First-principles data

monoclinic ZnRh2SiS6 (C2/m)
functional: r²SCAN+rVV10
energy of formation: -0.74 eV per atom

cubic HfZn (Pm-3m)
functional: r2SCAN meta-GGA
energy of formation: -0.23 eV per atom

monoclinic Au2RuTe3 (Cm)
functional: r²SCAN+rVV10
energy of formation: -0.18 eV per atom

triclinic La2PdS5 (P-1)
functional: r²SCAN+rVV10
energy of formation: -1.58 eV per atom

MgSc2Te4 (C2/m)
functional: r²SCAN+rVV10
energy of formation: -1.30 eV per atom

monoclinic CuAuTa2Se5 (P2_1/m)
functional: r²SCAN+rVV10
energy of formation: -0.64 eV per atom

Nb4V2Si5 (Ibam)
functional: r2SCAN meta-GGA
energy of formation: -0.68 eV per atom

tetragonal PdS2O7 (palladium(II) disulfate) (I4/m)
functional: vdW-DF-cx
energy of formation: -1.01 eV per atom

orthorhombic VSbP (Immm)
functional: r²SCAN+rVV10
energy of formation: -0.54 eV per atom

orthorhombic Li3NbO3 (Pmn2_1), spin-unpolarized
functional: r2SCAN meta-GGA
energy of formation: -2.28 eV per atom

rhombohedral PtInS4 (R-3m)
functional: r²SCAN+rVV10
energy of formation: -0.35 eV per atom

rhombohedral TaFe3 (R-3m)
functional: r2SCAN meta-GGA
energy of formation: 0.01 eV per atom

W7Mo8Co (Pm-3m)
functional: r2SCAN meta-GGA
energy of formation: 0.06 eV per atom

monoclinic Zr2PtSb4 (P2_1/m)
functional: r²SCAN+rVV10
energy of formation: -0.66 eV per atom

orthorhombic CuFeRh2O5 (Cmc2_1)
functional: r²SCAN+U+rVV10
energy of formation: -0.97 eV per atom

tetragonal Ta7Bi (P4/nmm), spin-unpolarized
functional: r2SCAN meta-GGA
energy of formation: 0.02 eV per atom